formula	system	method	remark	initial-state O 1s binding energy relative to the average for oxygen in the defect-free film [eV]	initial-state contribution to the O 1s binding energy shift, referenced to the same atom with no defect present [eV]
a-InGaZnO4 obtained at a quenching rate of 270 K ps⁻¹	O atom (bonded to 2 Ga and 2 Zn; 3.88 Å from the defect) at an O vacancy (charge +2; the missing O was bonded to 2 In and 2 Zn; nearest metals In at 2.4 Å, Zn at 2.4 Å, In at 2.4 Å, Zn at 2.5 Å and Zn at 3.2 Å)	r2SCAN	not checked against measurements; a learned potential made the glass; without the cell's charged background, about 0.2 eV higher per unit of positive charge; with the core hole its sign may differ	0.46	0.07